{"formula": "SnF4(001) slab", "case": "reaction Sn* + 4 F* + 4 SiBr4(g) → Sn vacancy + SnBr4(g) + 4 SiFBr3(g) at a top Sn atom (originally bonded to 6 F), A = 1.65 nm² per surface cell", "xc": "HSE06-D3(BJ)//r²SCAN+rVV10", "remark": "r2SCAN+rVV10 missed its lab check on which materials etch", "overall reaction energy, normalized per atom removed [eV]": -0.20}
{"formula": "fluorinated (-111) facet of m-ZrO2 carrying 18.0 F per square nanometre", "case": "reaction Zr* + 4 F* + iPrOH(g) → Zr vacancy + ZrF3(OiPr)(g) + HF(g) at a top Zr atom (originally bonded to 6 F; already out on the surface, 6.4 Å from its lattice site), 1.33 nm² supercell with the surface rebuilt", "xc": "ωB97M-V//r²SCAN+rVV10", "remark": "r2SCAN+rVV10 missed its lab check on which materials etch; the surface has many rebuilt forms, and lower ones may exist; the surface is metastable, as it has a lower form", "overall reaction energy, normalized per atom removed [eV]": 2.86}
{"formula": "crystalline MnCl2", "sg": "R-3m", "case": "etch reaction MnCl2(s) + 2 PF3(g) → MnCl2(PF3)2(g)", "xc": "ωB97M-V//r²SCAN+rVV10", "remark": "only r2SCAN+rVV10 has a lab check's verdict", "overall reaction energy, normalized per atom removed [eV]": 1.94}
{"formula": "β-ZrF4(100) with one added ZrF4 unit", "case": "reaction Zr* + 4 F* + 2 HI(g) → ZrF2I2(g) + 2 HF(g) at the added Zr atom (originally bonded to 6 F), 1.54 nm² cell", "xc": "rev-vdW-DF2//r²SCAN+rVV10", "remark": "r2SCAN+rVV10 missed its lab check on which materials etch", "overall reaction energy, normalized per atom removed [eV]": 2.05}